Computed values

Re(CO)5Br as a crystalline solid (crystal of discrete molecules packed in Pnma, primitive cell of 4 f.u.) was studied in rev-vdW-DF2, where its mean Re-Br bond length equals 2.647 Å, its mean Re-C bond length equals 1.996 Å, its shortest intermolecular Br-C contact equals 3.55 Å, its shortest intermolecular O-C contact equals 3.20 Å, its shortest intermolecular O-O contact equals 3.12 Å and its shortest intermolecular Re-Br contact equals 4.29 Å.